With DFT-r2SCAN, we obtain for an O atom (bonded to 2 In, 1 Ga and 1 Zn; 3.24 Å from the defect) at interstitial H (charge -1; as a hydroxyl; nearest metals Zn at 2.5 Å, Zn at 2.5 Å, In at 2.6 Å, Ga at 2.7 Å and Ga at 2.9 Å) in amorphous InGaZnO4 of low density (5.53 g/cm³) (remark: not checked against measurements; a learned potential made the glass; metals trap two of the electrons, and in HSE06 such forms are almost never as stable as charge +1; without the cell's charged background, about 0.2 eV higher per unit of positive charge; with the core hole its sign may differ) an initial-state O 1s core-level binding energy shift relative to the O average in the defect-free film of 0.19 eV and a ΔEB(O 1s, initial state) with respect to the same site in the defect-free cell of -0.32 eV.